First-principles data

Crystal & Case & Functional & Remark & Result \\
\hline
the reaction SiH3N(CH3)2* → SiH2N(CH3)2* + H* on Co/Si-terminated CoSi(100) precovered with 8.5 Cl per nm² & 1.17 nm² cell & RPBE//rev-vdW-DF2 & the surface itself rearranges; the layer rearranges into a higher form than its reference, and a lower one may exist; any barrier to entering the layer is left out & TS energy vs. gas-phase reactant 1.81 eV \\
the reaction 2 Co(acac)3(g) + 11 SiCl4(g) → Co2Si(s) + 10 SiCl2(g) + 9 C2H2(g) + 12 CO(g) + 24 HCl(g) & acac: acetylacetonate & rev-vdW-DF2 & this method missed its lab check, putting depositions too far uphill & E$_{elec}$(products) − E$_{elec}$(reactants) 72.81 eV; reaction free energy at 200 °C with each gas at 1 bar 36.08 eV; reaction free energy at 300 °C with each gas at 1 bar 29.41 eV; reaction free energy at 400 °C with each gas at 1 bar 22.75 eV \\
gas-phase silylation reaction Sc(N(CH$_{3}$)$_{2}$)3 + Si$_{2}$H$_{6}$ → Sc(N(CH$_{3}$)$_{2}$)2(SiH$_{3}$) + SiH$_{3}$N(CH$_{3}$)$_{2}$ & - & PW6B95-D3(BJ)//ωB97X-D3(BJ) & not checked against measurements & enthalpy of the singlet transition state for step 2 of 2 relative to the separated reactants at 298 K -21.0 kJ mol⁻¹ \\
an extra Ir atom in amorphous silicon oxycarbide with 9% C and no H & charge -1, Fermi level at mid-gap, mean over cells' lowest sites & HSE06 on r2SCAN geometries & not checked against measurements; the glass is a bond-switching model; the glass settled further in some cells & incorporation energy relative to an isolated Ir atom -2.56 eV \\